Ho3As5O12 (space group R3), (01-12) surface
functional: r2SCAN meta-GGA
γ_surf: 0.80 J/m²

LuBa2BO2N2 (space group P4/mmm, No. 123), (101) surface
functional: r2SCAN meta-GGA
γ_surf: 0.81 J/m²

VNa3O4 (space group I-42m, No. 121), (213) surface
functional: r2SCAN meta-GGA
remark: perhaps lowered by a distortion
γ_surf: 0.70 J/m²

Pt3SrO6 (space group C2/m, No. 12), (10-1) surface
functional: r2SCAN meta-GGA
γ_surf: 0.31 J/m²

GaIn3Se3 (space group Pnnm, No. 58), (210) surface
functional: r2SCAN+rVV10
γ_surf: 0.49 J/m²

AlHg7Cu16LaSi7Te32 (space group P-42m, No. 111), (101) surface
functional: r2SCAN meta-GGA
γ_surf: 0.30 J/m²

Ni3Mg4O8 (space group I4/mmm, No. 139), (001) surface
functional: r2SCAN meta-GGA
γ_surf: 1.22 J/m²

Ti8ScO6 (space group P-3m1, No. 164), (01-12) surface
functional: r2SCAN meta-GGA
γ_surf: 1.70 J/m²

Ir2PdO6 (space group P42/mnm, No. 136), (103) surface
functional: r2SCAN meta-GGA
γ_surf: 1.57 J/m²

HfSeS (space group P-3m1), (10-16) surface
functional: r2SCAN meta-GGA
γ_surf: 0.36 J/m²

Hf2TaSi2 (space group P4/mbm), (210) surface
functional: r2SCAN meta-GGA
γ_surf: 2.67 J/m²

Mg2Cu3Be (space group P4332), (221) surface
functional: r2SCAN meta-GGA
γ_surf: 1.57 J/m²

PbCaGe (space group Cmcm, No. 63), (010) surface
functional: r2SCAN meta-GGA
γ_surf: 0.35 J/m²

Sb2TeSe2 (space group R3m, No. 160), (0001) surface
functional: r2SCAN+rVV10
γ_surf: 0.18 J/m²

CaYPd6B (space group F-43m), (110) surface
functional: r2SCAN meta-GGA
γ_surf: 1.59 J/m²

Ni4ScGe (space group F-43m, No. 216), (311) surface, non-spin-polarized
functional: r2SCAN meta-GGA
γ_surf: 1.76 J/m²